DFT results

Compound, Symmetry, Case, Theory, Remark, Result
ordered InP0.5As0.5, P3m1, -, GFN1-xTB (tight binding), without LO-TO splitting, highest zone-center phonon frequency 328 cm⁻¹
GaBiO3, C2/m, -0.8% uniaxial strain along [001], PET-OMat-S (machine-learned potential), -, volume 13.8 Å³ per atom
alpha-SnSe, Pnma, +2.4% shear strain between [001] and [100], r2SCAN+rVV10, -, energy relative to the unstrained cell 0.944 meV/atom; shear stress 0.463 GPa
ordered Hf0.5Zr0.5SSe, P-3m1, -2% biaxial strain in the (0001) plane, PET-OMAD-S+D3(BJ) (machine-learned potential), -, lowest optical phonon at the zone centre (negative if imaginary) 36.35 cm⁻¹